HISS run on O_i defect in amorphous Ga-Zn oxide, cation ratio Ga:Zn = 2:1, at a site where it rests at charge 0 as a peroxide ion, with O bonded to Ga at 1.89 Å, Ga at 2.00 Å, Zn at 2.45 Å, and O bonded to Zn at 1.97 Å, Ga at 2.07 Å (remark: a learned potential made the glass; not checked against measurements, and a related check on crystals missed; a single hole may be bound too weakly; one site in one model) finished: (0/-) level's depth below the conduction band minimum = 1.17 eV, (-/2-) level's depth below the conduction band minimum = 2.45 eV, (0/-) level relative to the valence band maximum = 3.07 eV, (-/2-) level relative to the valence band maximum = 1.79 eV
r²SCAN-D4/SMD//B3LYP-D4 run on Si-Cl acid hydrolysis of SiH2(SiH3)-Cl with H3O⁺ (halogen-etched Si cluster model, aqueous), plus 3 explicit H2O, etchant conc. 1 M, proceeding associatively (remark: this method missed its lab check; probably too high, as the hydronium must stay beside the bond) finished: Δ‡G at 25 °C (greatest increase from the reactants or any preceding local minimum) = 59.8 kJ/mol, log10 k (Eyring, per bond, k in s⁻¹, 25 °C, 1 M etchant) = 2.3
hybrid DFT (HSE06) run on ceria (CeO2) [#225], Ba incorporated on the Ce sublattice, using elemental reference phases for the atomic chemical potentials (remark: a hybrid suits this metal reservoir poorly; not checked against measurements) finished: defect formation energy E^f for a mid-gap Fermi level = 6.79 eV, favored charge state for the Fermi level at the gap center = -2 e, ΔE_f(q = +2) with the Fermi energy at the VBM = 5.25 eV, ΔE_f(q = 0) with the Fermi energy at the VBM = 7.64 eV, ΔE_f(q = -2) with the Fermi energy at the VBM = 10.42 eV
r²SCAN+rVV10 run on Si(100)-(2×1):Cl with one Cl on each dimer atom, etch step Cl(g) → Cl (on the site's own Si), with the surface's Ge-Si (the named bond) parted (the first reaction of Cl• near the Si-Ge back bond of (*Ge)(*Si)SiCl2; once the site has reacted with 1 Cl2; Ge in place of one of the site's Si neighbours), 1.18 nm² slab cell (remark: includes the strain of a crowded layer; the saddle may be that of another motion; without the halogen atom's spin-orbit coupling) finished: zero-point energy correction to the transition-state energy, relative to the separated reactants = 0.01 eV
RPBE//r²SCAN+rVV10 run on otherwise H-covered GaN(0001), with one Mg atom in the nearest like top site that isn't bonded to the site, reaction NH2* + H* → NH3(g) (recombinative desorption) at two neighbouring top atoms (Ga-NH2 and Ga-H), H on three top atoms in four, 1.05 nm² cell (remark: r2SCAN+rVV10 missed its lab check on barriers; the surface rearranged as it relaxed) finished: forward reaction barrier, E_a,fwd = 0.51 eV, barrier for the back reaction of the adsorbed products = 1.28 eV, overall kinetic barrier for reaction and desorption (largest cumulative climb between any state and a later one) = 0.78 eV
detailed balance with unit sticking on optB88-vdW//rev-vdW-DF2 run on SiBrI3(ads) on hex. MoSi2(10-11) (Si-term.) (remark: the same calculation in rev-vdW-DF2 missed its lab check on binding energies) finished: base-10 logarithm of the desorption rate constant in s⁻¹ at 200 °C = 9.1, base-10 logarithm of the desorption rate constant in s⁻¹ at 300 °C = 10.5, base-10 logarithm of the desorption rate constant in s⁻¹ at 400 °C = 11.4
r²SCAN + Boltzmann transport with electron-phonon scattering run on NbRh3 [#194] (remark: this method missed its lab check on Hall coefficients for a constant mean free path) finished: ordinary Hall coefficient for B ∥ a and ω_cτ ≪ 1 at 295 K (R_H < 0 for electrons) = 2.94 ×10⁻¹⁰ m³/C, normal Hall coefficient at 295 K in a weak magnetic field parallel to c (negative for n-type conduction) = 5.79 ×10⁻¹⁰ m³/C, directionally averaged low-field Hall coefficient R_0 at T = 295 K = 3.89 ×10⁻¹⁰ m³/C, lattice-scattering-limited Hall mobility at 295 K based on averages over directions = 36 cm2/V·s
transition-state theory on HSE06-D3(BJ)//r²SCAN+rVV10 run on hydroxylated m-ZrO2(-111) with 4.5 bridging OH/nm², MoCl5 adsorbed on a full inhibitor layer of acetylacetone (enol) (bound by Hacac + OH* → C5H7O2* + H2O; 3.0 per nm²), less one molecule per cell,, in-plane cell area 1.33 nm² (remark: not checked against measurements; the reference layer relaxed to a lower form; with estimated vibrations) finished: Arrhenius E_a for molecular desorption at 400 °C = 0.71 eV, common logarithm of k_des in s⁻¹ for the molecularly adsorbed species leaving intact at 250 °C = 9.7, common logarithm of k_des in s⁻¹ for the molecularly adsorbed species leaving intact at 400 °C = 11.3, common logarithm of k_des in s⁻¹ for the molecularly adsorbed species leaving intact at 550 °C = 12.2
r²SCAN+rVV10 run on layered hexagonal (held flat) GaN with Gd on 16.7% of the cation sites, clamped to the wurtzite phase's (0001) plane at 0% biaxial strain, one quasi-random Ga40Gd8N48 cell (remark: not checked against measurements) finished: unit-cell edge length a = 3.290 angstrom, lattice parameter c = 5.208 angstrom
HISS run on near-interface Si dangling bond (back bonds: 2 N, 1 O) in Si4O5N2 on Si(001), 1.9 Å into the amorphous Si4O5N2 from interface 1, total charge 0, reaction: Si• + H2O → Si-OH + H (remark: one path at one site in one model; an end point may not be fully relaxed; more than one step, with one saddle converged; not checked against measurements) finished: activation energy for the reverse reaction, E_a,r = 0.88 eV
PBEsol (partly with r²SCAN force constants) + T-matrix and Boltzmann transport run on zinc-blende GeSi, N incorporated on the Ge sublattice, host modeled as ordered, neutral charge state, 2S = 1, N in a relaxed off-center position, 1E20 defects/cc (remark: the same calculation in r2SCAN missed its lab check; leaves out scattering by the defect's spin or reorientation; from a small supercell, whose images affect the defect strongly; the real, disordered material conducts heat much less well) finished: mean inverse phonon lifetime at 0.5 THz from defect-induced force-constant changes alone = 0.049 ns⁻¹, mean inverse phonon lifetime at 1 THz from defect-induced force-constant changes alone = 0.96 ns⁻¹, mean inverse phonon lifetime at 1.5 THz from defect-induced force-constant changes alone = 8.2 ns⁻¹, mean inverse phonon lifetime at 2 THz from defect-induced force-constant changes alone = 69 ns⁻¹, mean inverse phonon lifetime at 3 THz from defect-induced force-constant changes alone = 91 ns⁻¹, mean inverse phonon lifetime at 4 THz from defect-induced force-constant changes alone = 83 ns⁻¹
r²SCAN-D4/SMD//B3LYP-D4 run on aqueous cleavage of the Si-O bond of Si(CH=CH2)(OH)2-OSiH3 (a cluster model of a low-k film or a silane's monolayer) by H3PO4, plus 3 explicit H2O, etchant conc. 1 M, proceeding associatively (remark: this method missed its lab check; the change with temperature is unreliable) finished: log10 k (Eyring, per bond, k in s⁻¹, 80 °C, 1 M etchant) = 0.3, log10 k (Eyring, per bond, k in s⁻¹, 160 °C, 1 M etchant) = 0.4
DFT (r2SCAN) run on polar orthorhombic (Pca21) ZrO2 with Te on 6.25% of the cation sites, stress-free, Zr30Te2O64 SQS supercell, one configuration finished: mean static dielectric constant at fixed strain = 26.5, clamped static relative permittivity along a (long axis) = 23.6, κ along b (static, fixed strain) = 28.8, static relative permittivity ε_r along the polar c-axis at constant strain = 27.0
transition-state theory with Eckart tunneling on PW6B95-D3(BJ)//ωB97X-D3(BJ) run on metathesis reaction GaF3 + SiH2Cl2 → GaHF2 + SiHCl2F in the gas phase (remark: not checked against measurements) finished: decadic logarithm of the reaction rate constant in cm³ per molecule per second at 100 °C in the high-pressure limit = -15.0, decadic logarithm of the reaction rate constant in cm³ per molecule per second at 200 °C in the high-pressure limit = -14.9, decadic logarithm of the reaction rate constant in cm³ per molecule per second at 300 °C in the high-pressure limit = -14.8, decadic logarithm of the reaction rate constant in cm³ per molecule per second at 400 °C in the high-pressure limit = -14.7
scalar-relativistic MP2 run on an isolated pair of neutral Zn and Se atoms, lowest electronic state found, head-on collision, by centre-of-mass energy (remark: not checked against measurements) finished: minimum approach distance at an energy of 1000 eV = 0.582 angstrom, minimum approach distance at an energy of 3000 eV = 0.4047 angstrom
RPBE//rev-vdW-DF2 run on the reaction SiF2I2* → SiF2I* + I* on Si-terminated MnP-type RhSi(011) (axes b < a < c) (remark: not checked against measurements) finished: reaction energy E_rxn, non-interacting separate adsorbates = -1.15 eV
hybrid DFT (HSE06) run on rock-salt HgTe [#225], cell and coordinates from the r²SCAN meta-GGA (remark: without dispersion, so weakly bound layers or chains may lie too far apart; the lattice has imaginary phonons at 295 K in one or more functionals) finished: ρ₀λ figure of merit in the constant-mean-free-path approximation = 12.6 ×10⁻¹⁶ Ω m²
r²SCAN+rVV10//rev-vdW-DF2 run on *CHNH → *CNH + *H over W(110) (remark: not checked against measurements) finished: reaction energy E_rxn, non-interacting separate adsorbates = -0.11 eV
LAK on r²SCAN geometries run on reduced-density amorphous InGaZnO4 (ρ = 5.53 g cm⁻³), In atom (neighbours O at 2.17, 2.17, 2.20, 2.22, 2.29 and 2.31 Å; nearest metal Zn at 3.04 Å; 4.66 Å from the defect) at an O vacancy (charge +1; the missing O was bonded to 1 Ga and 2 Zn; nearest metals Ga at 1.6 Å, Zn at 1.9 Å, Ga at 3.0 Å, Zn at 3.2 Å and Ga at 3.7 Å) (remark: a learned potential made the glass; this form is never the stable one in HSE06) finished: s-projected atomic spin population (PAW sphere) = 0.001 electrons, spin-up minus spin-down p occupancy of the atom's PAW sphere = 0.000 electrons, local d spin magnetization in the PAW sphere = 0.000 electrons
PBE0-D3(BJ)//ωB97X-D3(BJ) run on gas-phase electron-impact dissociative ionization e + SiCl2BrI → SiCl2I⁺ + Br + 2e (remark: not checked against measurements) finished: thermodynamic threshold (T = 0 K) = 11.40 eV
DFT-PBEsol run on CoSi2, loosely packed step along the [11-2] direction on the (111) facet, fluorite phase, 5-coordinate Si atom (bond cutoff 2.76 Å) on the unreconstructed (375) vicinal surface, steps one trilayer high, 9.4 Å wide terraces capped by a full Si–Co–Si trilayer, edge termination favoured by PBEsol at midpoint chemical potentials, Si-rich by 1 atom per repeat compared with crystal and terraces, with minimum coordination 5 at Si finished: outward displacement from the bulk position normal to the vicinal surface = -0.20 angstrom, mean bond-length relaxation (d − d_bulk)/d_bulk = -3.4 %
HSE06-D3(BJ)//r²SCAN+rVV10 run on a-SiO2 with 4.1 F atoms/nm², etch step (*O)SiF3 + CH3F(g) → *OCH3 + SiF4(g) (CH3F breaking the last Si-O back bond; once the site has reacted with 1 HF), Si site with initial Si-F bond lengths of 1.56, 1.57 and 1.57 Å and Si-O of 1.61 Å, cleavage of the 1.61 Å bond, 1.45 nm² surface cell (remark: not checked against measurements; a better way to the gas may need less; one patch of a glass that a learned potential made; one site of one small amorphous model; the surface is metastable, as it has a lower form) finished: energy required to desorb the volatile reaction product = 0.36 eV
RPBE//rev-vdW-DF2 run on c-[C(C(C)(CH2))CHCHCCHCH]* + O* → c-[C(C(C)(CH))CHCHCCHCH]* + OH* on Ru(10-11) (remark: not checked against measurements) finished: reaction energy E_rxn, non-interacting separate adsorbates = 0.64 eV
LAK run on Hg2Cd [#139], cell and coordinates from the r²SCAN meta-GGA (remark: the lattice has imaginary phonons at 295 K in one or more functionals) finished: G/A (ballistic) across (001) = 0.711 ×10¹⁵ S/m², G/A (ballistic) across (100) = 0.573 ×10¹⁵ S/m², G/A (ballistic) across (110) = 0.576 ×10¹⁵ S/m², G/A (ballistic) across (101) = 0.625 ×10¹⁵ S/m², G/A (ballistic) across (111) = 0.604 ×10¹⁵ S/m²